SbTe5 (P2/m, No. 10)
functional: r2SCAN+rVV10
interband ε2 at 0.5 eV: 62
interband ε2 at 0.75 eV: 71
interband ε2 at 1 eV: 83
interband ε2 at 1.25 eV: 57
interband ε2 at 1.5 eV: 50
interband ε2 at 2 eV: 22

C2CuInTi4 (P-6m2, No. 187)
functional: DFT-r2SCAN
3d-projected local density of states at the Fermi level per eV per titanium atom: 0.73
3d-projected local density of states at the Fermi level per eV per copper atom: 0.13
5s-projected local density of states at the Fermi level per eV per indium atom: 0.032
5p-projected local density of states at the Fermi level per eV per indium atom: 0.15
2p-projected local density of states at the Fermi level per eV per carbon atom: 0.061

NaBeB3O6 (Pna21)
functional: DFT-r2SCAN
energy above the hull (EAH): 9 meV atom⁻¹
cohesive energy: 6.31 eV/atom
density: 2.25 g/cm3

SrNiCr2O8 (R-3)
functional: r2SCAN+U
μ_Ni: 1.68 Bohr magnetons
μ_Cr: 0.04 Bohr magnetons

ClCuHgTe (Pbam, No. 55)
functional: r2SCAN+rVV10
heat of formation: -0.41 eV/atom

Al6Ga2La (P4/mmm, No. 123)
functional: DFT-r2SCAN
number of 5d electrons per lanthanum atom in filled states: 2.2
occupied La 5d band center relative to the Fermi level: -2.42 eV
number of 4f electrons per lanthanum atom in filled states: 0.2
occupied La 4f band center relative to the Fermi level: -1.57 eV
number of 4s electrons per gallium atom in filled states: 1.0
occupied Ga 4s band center relative to the Fermi level: -6.83 eV

MnO6SbSr2 (I4/m, No. 87)
functional: r2SCAN+U
VB effective density of states at 300 K: 1.4e+19 per cm³
E(VB) − E(VB−1) in the spin channel of the valence-band maximum: 1.05 eV
absolute energy difference between the majority- and minority-spin VBMs: 1.21 eV

Bi2CmO4I (P4/mmm, No. 123)
functional: r2SCAN shifted to the HSE06 gap
theoretical E_onset − Eg: 1.13 eV
E_onset (direct absorption, α = 10/μm): 3.87 eV
absorption coefficient at 589 nm from direct transitions: 0.00 per μm
η_max of an ideal 0.5 μm thick solar cell (direct transitions only): 2.1 %

Br7Fe2Tl2 (Cm, No. 8)
functional: r2SCAN+U+rVV10
mean Bader effective charge QB of Tl: 0.73 e
mean Bader effective charge QB of Fe: 1.28 e
mean Bader effective charge QB of Br: -0.57 e

Mg3Pd4Sr2 (Cmce, No. 64)
functional: DFT-r2SCAN
DOS(EF): 0.33 per eV per atom

SiYZn (P-6m2, No. 187)
functional: DFT-r2SCAN
position of the reflectivity dip: 420 nm
reflectance R(λ_dip): 38 %

NaYPd6O8 (Pm-3)
functional: DFT-r2SCAN
average volume of sodium atoms by Bader partitioning: 7.9 Å3
average volume of yttrium atoms by Bader partitioning: 11.7 Å3
average volume of palladium atoms by Bader partitioning: 14.6 Å3
average volume of oxygen atoms by Bader partitioning: 10.4 Å3

Co4GaMn15 (P4/mmm, No. 123)
functional: DFT-r2SCAN
bulk modulus B: 101 GPa

SrLa2 (P-3m1)
functional: DFT-r2SCAN
interband ε2 at 0.5 eV: 52
interband ε2 at 0.75 eV: 41
interband ε2 at 1 eV: 37
interband ε2 at 1.25 eV: 32
interband ε2 at 1.5 eV: 29
interband ε2 at 2 eV: 17

NPtV2 (R-3m, No. 166)
functional: DFT-r2SCAN
heat of formation: -0.93 eV/atom

MoN (molybdenum mononitride) (P63/mmc, No. 194)
functional: DFT-r2SCAN
reflectivity for light of wavelength 450 nm: 36 %
reflectivity for light of wavelength 550 nm: 61 %
reflectivity for light of wavelength 633 nm: 69 %
reflectivity for light of wavelength 650 nm: 70 %

Al4Pt2Sr (Pnma, No. 62)
functional: DFT-r2SCAN
Pt–Al nearest-neighbor distance: 2.53 Å
Sr–Al nearest-neighbor distance: 3.09 Å

Ag6AlZn (P4/mmm, No. 123)
functional: DFT-r2SCAN
ρ × λ (worst axis): 10.0 ×10⁻¹⁶ Ω m²

CaGa2O6Sn (R-3, No. 148)
functional: DFT-HSE06
theoretical Eg^dir: 5.16 eV
bandgap calculated with spin–orbit coupling (SOC): 4.97 eV
theoretical direct band gap with SOC: 5.15 eV

CaLaPt8B2 (P6/mmm)
functional: DFT-r2SCAN
cell volume per atom: 16.6 A^3/atom

Mg12Zn6Ga (R-3)
functional: DFT-r2SCAN
unscreened plasma energy of the conduction electrons: 5.87 eV
minimum unscreened plasma energy over polarizations: 5.76 eV
lowest bulk plasmon energy: 11.76 eV
localised surface plasmon Q factor (−ε1/ε2) for 633 nm light: 2.1
opaque-surface solar absorptance α_sol: 14 %
daylight transmittance of a 10 nm film: 16 %

TmNiGa (Pnma)
functional: DFT-r2SCAN
unscreened plasma energy of the conduction electrons: 3.73 eV
minimum unscreened plasma energy over polarizations: 2.95 eV
lowest bulk plasmon energy: 14.54 eV
localised surface plasmon Q factor (−ε1/ε2) for 633 nm light: 0.17
opaque-surface solar absorptance α_sol: 40 %
daylight transmittance of a 10 nm film: 27 %

MgZn2WO6 (R3)
functional: DFT-r2SCAN
energy above the hull (EAH): 65 meV atom⁻¹
cohesive energy: 5.15 eV/atom
density: 6.78 g/cm3
formation energy E_f calculated with spin–orbit coupling (SOC): -2.176 eV/atom

CrSe4TiV (Cm, No. 8)
functional: DFT-HSE06
theoretical energy gap: 1.18 eV